When NaHgRhF$_{6}$ [P$\bar{3}$1c] is calculated with DFT-r2SCAN, the distance to the next valence band is 0.00 eV.